Compound & Case & Functional & Remark & Enthalpy relative to the separated reactants at 298 K [kJ/mol] \\
\hline
the reactant complex of the gas-phase abstraction Al(C2H5)3 + CH3 → Al(CH3CH)(C2H5)2 + CH4 & doublet & ωB97M-V//ωB97X-D3(BJ) & not checked against measurements & -27.8 \\
intermediate in the gas-phase formation of RhCl2I and AlClI2 from RhCl3 and AlI3 via ligand exchange & spin multiplicity 1, containing both the breaking and the forming bonds & ωB97M-V//ωB97X-D3(BJ) & not checked against measurements; a ground state's spin is unsure & -225.1 \\
the product complex of the gas-phase abstraction Rh(acac)3 + OH → Rh(CH3C(O)CHC(CH2)O)(acac)2 + H2O & doublet; acac: acetylacetonate & PBE0-D3(BJ)//ωB97X-D3(BJ) & not checked against measurements & -127.8 \\
product complex of the gas-phase reaction Si(CH3)3(NHSi(CH3)3) + Si(OH)(NH2)3 → Si(CH3)3(OSi(NH2)3) + Si(CH3)3(NH2) & singlet; second reactant: a molecular model of a silanol on nitride; surface modeled: silicon nitride & r2SCAN-D4//ωB97X-D3(BJ) & not checked against measurements & -84.6 \\
reactant complex of the gas-phase silylation Ni(acac)2 + Si2H6 → Ni(SiH3)(acac) + SiH3OC(CH3)(CHC(CH3)(O)) & triplet; acac: acetylacetonate & ωB97M-V//ωB97X-D3(BJ) & not checked against measurements; a ground state's spin is unsure & -25.2 \\
entrance-channel complex of the gas-phase AlH(CH$_{3}$)$_{2}$ + SiH$_{2}$Cl$_{2}$ → Al(SiHCl$_{2}$)(CH$_{3}$)$_{2}$ + H$_{2}$ silylation & singlet state & PBE0-D3(BJ)//ωB97X-D3(BJ) & not checked against measurements & -36.2 \\
intermediate of the gas-phase reaction Zr(N(CH3)2)4 + cyclo[OSiH2OSiH2] → Zr(OSiH2OSiH2N(CH3)2)(N(CH3)2)3 & singlet, with both the old and the new bonds; second reactant: a molecular model of a siloxane ring of two Si; surface modeled: silica & ωB97M-V//ωB97X-D3(BJ) & not checked against measurements & -132.1 \\
prereactive complex in the gas-phase abstraction reaction of HfCl$_{4}$ with SiH$_{3}$ forming HfCl$_{3}$ and SiH$_{3}$Cl & doublet state & ωB97M-V//ωB97X-D3(BJ) & not checked against measurements; strong spin-orbit coupling is left out & -18.0 \\